HSE06-D3(BJ)//r2SCAN+rVV10 with a ωB97M-V cluster correction predicts that the reaction WF6 → WF5* + F* (dissociative adsorption) on bare α-quartz SiO2(0001), closed by siloxane bridges (1.44 nm² cell) (remark: not checked against measurements) has an initial-state adsorption energy ΔE_ads (negative if energetically favourable) of -0.33 eV.
r2SCAN+rVV10 predicts that 1H-WSe₂ monolayer, free-standing, with two side-by-side Se vacancies in the upper Se plane and one Hf atom (where it lands from above, in a periodic sheet of 79 atoms) has an energy of the highest occupied state referenced to the atom-side vacuum level of -4.95 eV and an E_LUMO − E_vac (atom side) of -3.88 eV.
HSE06 on r2SCAN geometries predicts that Li-doped ZnSe (F-43m, 6.25% of Zn sites substituted, 1.4×10²¹ cm⁻³) (periodic array of neutral dopants, at the undoped r2SCAN lattice, no spin-orbit coupling) (remark: not checked against measurements) has a Fermi energy below the valence band edge for jellium doping of the pure host to the same hole density of 0.238 eV.
r2SCAN with HSE06 band edges + a polaron self-interaction correction predicts that Zr at the Al position in cubic ordered In₀.₂₅Al₀.₇₅P (P4̄3m, no. 215) (an ordered alloy, in the growth that favours it most, with chemical potentials relative to the elements of -2.37 eV for Zr and -0.74 eV for Al) (remark: not checked against measurements) has an energy of formation for net charge 0 with the electron chemical potential at the VBM of 2.47 eV.
PBEsol on HSE06 geometries gives Zr at the Al position paired with Ti at the Al position in wurtzite AlN (P6₃mc, no. 186) (charge 0, spin 1, about Cs symmetry, nucleus: Ti with 4 N at 1.99 to 2.10 Å, part of the defect and with the most spin) (remark: transition-metal guests' couplings missed their lab check; the ground state is unsure; the orbital term is left out, and may be large) a ⁴⁷Ti anisotropic hyperfine coupling b (A∥ = a + 2b) of -3.68 MHz.
r2SCAN meta-GGA predicts that interstitial N near the interface of amorphous Al2O3 on amorphous InGaZn4O7 (1.7 Å into the amorphous InGaZn4O7 from interface 1, bonded to 1 Al + 2 O at charge +3, bonded to 1 O + 3 Zn at charge -1) (remark: one site in one model; one charge is only metastable; the glass itself may hold the carrier; the same calculation in HSE06 missed its lab check) has a Fermi level above the amorphous InGaZn₄O₇ VBM at which charge states 0 and -1 have equal formation energy of 1.83 eV.
LAK on r2SCAN geometries gives an O atom (bonded to 2 Ga and 1 Zn at 1.86 to 1.97 Å) in non-crystalline In–Ga–Zn oxide with [In]:[Ga]:[Zn] = 1:4:1 (defect-free, quenched sample 7) (remark: such values missed their lab check; a learned potential made the glass) a ¹⁷O quadrupole coupling C_Q (eQV_zz/h) of 3.86 MHz.
r2SCAN+rVV10 gives an Al(001) top electrode / P4mm BaTiO₃(001) / SrO-terminated SrRuO₃(001) bottom electrode stack under short-circuit conditions (17 cation planes thick, ending in TiO2, cubic perovskite SrRuO3 and fcc Al strained to fit the film, abrupt single-domain model, polarized away from the top interface, at the interface that the polarization points toward) (remark: not checked against measurements; an electrode reconstructed) an areal density of Ti(film)–Sr(electrode) contacts of 25.4 per nm², a shortest contact distance between film Ti and electrode Sr atoms of 3.41 Å, a mean contact distance between the film's titanium and the electrode's strontium atoms of 3.41 Å, an areal density of Ba(film)–Sr(electrode) contacts of 6.4 per nm², a shortest contact distance between film Ba and electrode Sr atoms of 4.01 Å and a mean contact distance between the film's barium and the electrode's strontium atoms of 4.01 Å.
r2SCAN meta-GGA gives an O atom (of a hydroxyl; neighbours Ga at 1.88 Å (which has 4 O), Ga at 1.91 Å (5 O); H at 0.997 Å; 1.0 Å from the defect) at interstitial H (charge +1; as a hydroxyl; nearest metals Ga at 2.5 Å, Ga at 2.6 Å, Ga at 2.6 Å, Ga at 2.7 Å and Ga at 3.3 Å) in amorphous Ga-Zn oxide (Ga:Zn = 5:1) (remark: such values missed their lab check; a learned potential made the glass; includes a lasting rearrangement of the glass) a ¹⁷O quadrupole coupling C_Q (eQV_zz/h) of 6.52 MHz and an EFG tensor asymmetry of 0.49.
HSE06 on r2SCAN geometries predicts that Cd_Ga at the As core of the 30° Shockley partial dislocation in cubic AsGa (F4̄3m, no. 216) (Burgers vector 1/6⟨112⟩, line along ⟨110⟩, glide plane (111), core structure: glide set, with its core atoms paired along the line, one defect per 16.0 Å of line) (remark: the same calculation in r2SCAN missed its lab check in Si; includes the potential of a charged line, which depends on the cell) has a binding energy to the dislocation in charge state -1 (positive = attractive) of 0.57 eV.
LAK on r2SCAN geometries gives Zn₂SnO₄ (P₄₁₂₂) with 6.25% of the Zn sites occupied by Ta (1.5×10²¹ cm⁻³) (periodic array of neutral dopants, site beside 6 O, at the undoped r2SCAN lattice, site symmetry 1, no spin-orbit coupling) (remark: not checked against measurements; its carriers are neither clearly free nor bound) a mean energy of the minority-spin Ta d level in the conduction band above the valence band edge of 5.36 eV, an E − EV at the bottom of the minority-spin Ta d conduction-band level of 4.95 eV, a top of the minority-spin Ta d-derived conduction-band states, measured from the valence band maximum of 5.90 eV, an electron occupancy of the spin-down (minority) Ta d level in the conduction band of 0.0 % and a Ta weight of the minority-spin Ta d level in the CB of 48 %.
harmonic transition-state theory on r2SCAN+rVV10//rev-vdW-DF2 predicts that the reaction SiH2Cl2* → SiHCl2* + H* on Si-terminated IrSi(011) (axes b < a < c) precovered with 19.1 Ir per nm² (1.57 nm² cell) (remark: the same calculation in rev-vdW-DF2 missed its lab check on clean surfaces' barriers; the saddle is mainly another motion than the bond's breaking) has a log₁₀ of the surface reaction probability per collision from the gas phase at 300 °C of 0.0.